Calculated properties

According to r²SCAN+rVV10, a surface Ru atom (bonded to H, 6 Al and 4 Ru, and to 2 B of the adsorbate; 0.2 Å above the adsorbate-free surface's top heavy atom) beside reacted B2H6 (split into B2H4 (on Ru) and 2 × H (on Ru)) on clean RuAl(110) slab (surface coverage 1.00 nm⁻²) (remark: other products may be lower) has a d_max(Ru–B_ads) of 2.32 Å.